Simulation summary

Task: estimate the HSE06 result for OsLa$_6$I$_{10}$(001) (P-1) (outermost layer I, subsurface I and I, from the bulk band edges).
Answer: VBM depth below vacuum 4.3 eV

Task: estimate the r2SCAN+rVV10 result for the (11-1) surface of NiS6F2 (C2/m) (ending in 2 S over F, from the bulk band edges).
Answer: VBM depth below vacuum 5.8 eV

Q: What does r2SCAN+rVV10 give for In$_2$SrSe$_4$(001) (Fddd) (outermost layer half a layer of Se, subsurface 2 Sr, 2 Se, In, In, 4 Se, In, In, 2 Se, 2 Sr, 2 Se and In, from the bulk band edges)?
A: The VBM depth below vacuum is 5.4 eV.

Q: What does r2SCAN give for Al$_8$Sr$_{14}$Ge$_3$(0001) (R-3) (outermost layer half a layer of Sr, subsurface Al, from the bulk band edges)?
A: The VBM depth below vacuum is 2.7 eV.

Task: estimate the HSE06 result for the (0001) surface of B6O (R-3m) (ending in O over 3 B, from the bulk band edges).
Answer: VBM depth below vacuum 5.9 eV

Task: estimate the r2SCAN+rVV10 result for HgAg$_2$GeTe$_4$(112) (I-4) (outermost layer 3 Te, subsurface Ag$_2$HgGe, from the bulk band edges).
Answer: VBM depth below vacuum 5.2 eV

Q: What does HSE06 give for arsenopyrite-type rhodium diphosphide(100) (P2$_1$/c) (outermost layer P, subsurface Rh, from the bulk band edges)?
A: The VBM depth below vacuum is 5.5 eV.

Q: What does r2SCAN give for RhCaF$_6$(0001) (R-3) (outermost layer 3 F, subsurface Rh, from the bulk band edges)?
A: The VBM depth below vacuum is 9.1 eV.

Task: estimate the HSE06 result for the (21-30) surface of K6MgO4 (P63mc) (ending in K over K (out of KMgO), K, half a plane of O, half a plane of O, 2 K, half a plane of O, MgO (out of KMgO) and K, from the bulk band edges) (remark: The ionisation energy lies outside the usual range, so it may be wrong).
Answer: VBM depth below vacuum 2.2 eV

Task: estimate the r2SCAN result for β-zinc pyrovanadate(010) (outermost layer Zn, subsurface 2 O, from the bulk band edges).
Answer: VBM depth below vacuum 7.5 eV

Q: What does r2SCAN+rVV10 give for CuN$_2$H$_6$Br(010) (C2/c) (outermost layer 2 H, subsurface H$_2$Br, from the bulk band edges)?
A: The VBM depth below vacuum is 3.9 eV.

Q: What does r2SCAN+rVV10 give for SiSeS(010) (Ima2) (outermost layer Se, subsurface S, from the bulk band edges)?
A: The VBM depth below vacuum is 6.1 eV.

Task: estimate the HSE06 result for the (01-1) surface of VO(S2O7)(SO4) (P-1) (ending in O over 2 O, S, O, VO, O, O, O and S, from the bulk band edges).
Answer: VBM depth below vacuum 10.1 eV

Q: What does HSE06 give for CoSF(101) (P2/m) (outermost layer F, subsurface S, from the bulk band edges)?
A: The VBM depth below vacuum is 7.5 eV.

Q: What does r2SCAN give for the (001) surface of Sr2V2O7 (P-1) (ending in O over O and SrO, from the bulk band edges)?
A: The VBM depth below vacuum is 6.7 eV.

Q: What does HSE06 give for half-Heusler NiYSb(111) (outermost layer Y, subsurface Ni, from the bulk band edges)?
A: The VBM depth below vacuum is 3.2 eV.